Task: estimate the r²SCAN with HSE06 band edges result for a vacancy on the N sublattice (V<sub>N</sub>) in ordered In<sub>0.125</sub>Ga<sub>0.875</sub>N in Cm (at (0.69, 0, 0.0), Wyckoff 2a) (remark: further charges may be stable).
Answer: emission FWHM at 300 K for electron capture in charge state +3 0.50 eV

Q: What does r²SCAN+rVV10 with HSE06 band edges give for a vacancy on the S sublattice (V<sub>S</sub>) in berndtite (SnS<sub>2</sub>) in P-3m1 (remark: further charges may be stable)?
A: The photoluminescence linewidth at 300 K for recombination of a valence-band hole with the defect in charge state +1 is 0.42 eV.

Task: estimate the r²SCAN+rVV10 with HSE06 band edges result for vanadium at the Zn position in CsTmZnTe<sub>3</sub> in Cmcm.
Answer: emission FWHM at 300 K for electron capture in charge state +1 0.32 eV

Q: What does r²SCAN with HSE06 band edges give for Na at the Ca position (Na<sub>Ca</sub>) in Li<sub>2</sub>CaGeO<sub>4</sub> in I-42m (remark: further charges may be stable)?
A: The emission FWHM at 300 K for electron capture in charge state 0 is 0.70 eV.